{"compound": "Nb₄CoAs", "space_group": "#124", "method": "PBEsol", "elastic tensor component C33 [GPa]": 345.1, "elastic tensor component C44 [GPa]": 98.63, "νH": 0.286, "polycrystalline P-wave velocity [km s⁻¹]": 6.167, "speed of sound (shear waves, polycrystal) [km s⁻¹]": 3.375, "ΘD (elastic) [K]": 445.2}
{"compound": "Cd₇HgS₆Se₂", "space_group": "#156", "method": "HSE06", "calculated largest gap near EF [eV]": 1.165, "calculated HOMO-LUMO gap [eV]": 1.165}
{"compound": "ZrSn₂S₅Se", "space_group": "#8", "system": "atomically thin sheet, 1L nanosheet", "method": "HSE06+D3", "cleavage energy Ecl [J m⁻²]": 0.21}
{"compound": "PtNi₆Zn₂", "space_group": "#12", "method": "PBEsol", "remark": "without LO-TO splitting", "highest phonon wavenumber at q = 0 (without LO–TO splitting) [cm^-1]": 264}
{"compound": "YScCu2O4", "space_group": "P-3m1", "system": "(11-20) surface, 5.0 Å film", "method": "r2SCAN", "electron affinity (EA) [eV]": 1.77}
{"compound": "Fr₂AgBiCl₆", "space_group": "#225", "system": "neutral vacancy on the Cl sublattice (V(Cl)), supercell size: 30 atoms", "method": "r2SCAN+D4", "total magnetization of the cell [Bohr magnetons]": 1, "maximum atom-resolved spin moment [Bohr magnetons]": 0.349}
{"compound": "WCo₄Al", "space_group": "#164", "system": "(10-10) surface, 4.0 Å thick film", "method": "PBEsol", "total magnetic moment per atom [Bohr magnetons per atom]": 0.75}
{"compound": "MnAl2", "space_group": "Fddd", "system": "(010) surface, 9.8 Å film", "method": "r2SCAN", "electronic DOS in a window of about ±0.2 eV centered on the Fermi energy [states/eV per atom]": 0.564, "spin polarization ratio near the Fermi energy [%]": -38.76, "maximum atom-resolved spin moment [Bohr magnetons]": 3.547}
{"compound": "Sr₂ZnO₂I₂", "space_group": "#139", "system": "atomically thin sheet, N = 2 layers", "method": "HISS+SOC", "CBM effective mass [m_e]": 0.40}
{"compound": "MgZn₂WN₄", "space_group": "#121", "system": "(100) surface, 7.0 Å thick film", "method": "r2SCAN", "ionization potential [eV]": 5.92}
{"compound": "Cs₂PbCl₂At₂", "space_group": "#139", "system": "(100) surface, 14.1 Å thick film", "method": "mBEEF", "electron affinity (EA) [eV]": 2.77}
{"compound": "Au₅AgZn₄", "space_group": "#123", "system": "In-for-Zn substitution (In(Zn)) (8-fold site), 1 out of 16", "method": "PBEsol", "substitution energy [eV]": 0.42}
{"compound": "La₂InGe₂", "space_group": "#127", "method": "HSE06", "calculated VBM–CBM gap [eV]": 0.00}
{"compound": "cubic cesium manganese chloride", "system": "neutral O interstitial defect (Oᵢ), supercell size: 30 atoms", "method": "r2SCAN", "total magnetization of the cell [Bohr magnetons]": 0.000, "maximum atom-resolved spin moment [Bohr magnetons]": 4.521}
{"compound": "TiSi₂C₃", "space_group": "#44", "system": "Ga-for-Si substitution (Ga(Si)), 1 out of 10", "method": "optB88-vdW", "calculated largest gap near EF [eV]": 1.170, "calculated HOMO-LUMO gap [eV]": 0.000}
{"compound": "Sc₅AgSe₈", "space_group": "#216", "method": "N12", "CBM effective mass [m_e]": 0.62}
{"compound": "HfPt₂S₃Se₃", "space_group": "#156", "system": "Br-for-S substitution (Br(S)) (site 1 of 3), 1 out of 12", "method": "OFR2", "remark": "doubtful", "total magnetization of the cell [Bohr magnetons]": 0.988, "maximum atom-resolved spin moment [Bohr magnetons]": 0.142}
{"compound": "Y₂SSeH₂", "space_group": "#164", "method": "HSE06", "calculated largest gap near EF [eV]": 2.817, "calculated HOMO-LUMO gap [eV]": 2.817}
{"compound": "Ir2Pt", "space_group": "I4/mmm", "system": "(100) surface, 8.2 Å film", "method": "HSEsol+SOC", "remark": "doubtful: it includes the strain energy of another functional's geometry", "specific surface energy [J m⁻²]": 3.03}
{"compound": "Ba₂Pt₃ZnSi₄", "space_group": "#21", "system": "La-for-Ba substitution (La(Ba)), 1 out of 6", "method": "r2SCAN", "substitution energy [eV]": -1.57}
{"compound": "benitoite-type BaSi₄O₉", "system": "Ga-for-Si substitution (Ga(Si)) (6-fold site), 1 out of 8", "method": "r2SCAN", "substitution energy [eV]": 4.98}
{"compound": "NiAs-type IrSn", "method": "r2SCAN+D3(BJ)", "electronic DOS in a window of about ±0.4 eV centered on the Fermi energy [states/eV per atom]": 0.382}
{"compound": "MgPt₆Sn", "space_group": "#123", "system": "neutral vacancy on the Pt sublattice (V(Pt)) (next to 2 Mg, 8 Pt and 2 Sn), 32 atoms per supercell, pure elements as reference", "method": "r2SCAN+rVV10", "E_f [eV]": 1.44}
{"compound": "LiYB₄H₁₆", "space_group": "#111", "system": "neutral vacancy on the H sublattice (V(H)) (site 2 of 3), 44 atoms per supercell, pure elements as reference", "method": "rev-vdW-DF2", "E_f [eV]": 1.86}
{"compound": "TiPd", "space_group": "P4/mmm", "system": "(110) surface, 3.9 Å film", "method": "r2SCAN", "average distance from each atom to its closest neighbor [Å]": 2.668, "slab thickness d between the centres of the outermost atoms [Å]": 1.964, "shortest interatomic distance d_min [Å]": 2.655}
{"compound": "LiMgFeO₃", "space_group": "#5", "system": "Mn-for-Fe substitution (Mn(Fe)), 1 out of 8", "method": "HSE06", "calculated largest gap near EF [eV]": 2.933, "calculated HOMO-LUMO gap [eV]": 2.933, "total magnetization of the cell [Bohr magnetons]": 1, "maximum atom-resolved spin moment [Bohr magnetons]": 4.138}
{"compound": "Cs₂InBr₃Cl₂", "space_group": "#8", "method": "SG4", "V/N [Å3/atom]": 40.0}
{"compound": "Mg4In4Sn", "space_group": "I4/mmm", "system": "(001) surface, 6.6 Å film", "method": "PBEsol", "work function Φ [eV]": 3.96}
{"compound": "ScCuGa₂", "space_group": "#63", "system": "(010) surface, 9.6 Å thick film", "method": "optPBE-vdW", "work function Φ [eV]": 3.84}
{"compound": "Zr3S2Se4", "space_group": "C2/m", "system": "sheet, 3 layers", "method": "LDA", "ionization potential [eV]": 5.94}
{"compound": "gallium selenide (GaSe)", "space_group": "#187", "system": "B-for-Se substitution (B(Se)) (site 1 of 2), 1 out of 16", "method": "N12-SX", "remark": "doubtful", "total magnetization of the cell [Bohr magnetons]": 1}
{"compound": "TiSn2PtSe8", "space_group": "P1", "method": "vdW-DF2", "electronic DOS in a window of about ±0.4 eV centered on the Fermi energy [states/eV per atom]": 0.365}